First-principles data

HSE12s+SOC predicts that a neutral Ta-on-Mo antisite defect in triclinic Ta2Mo2C3 (P-1) (28 atoms/cell) has a density of states within about 0.4 eV of the Fermi level of 0.302 states/eV per atom.

r2SCAN predicts that a (11-20) film of NiSn (about 14 Å thick, with Ge for the outermost Sn) has a work function of 4.62 eV.

r2SCAN+D3(BJ) gives the neutral Au vacancy in tetragonal AuAg2In (P4/mmm) (32 atoms per supercell, pure elements as reference) (remark: doubtful: it includes the strain energy of another functional's geometry) a formation energy of 0.87 eV.

r2SCAN gives P incorporated on the O sublattice (next to 1 Ca, 1 Te and 1 Zr) in orthorhombic CaZr2TeO8 (Cmmm) (1 in every 16 substituted) a substitution energy of 5.70 eV.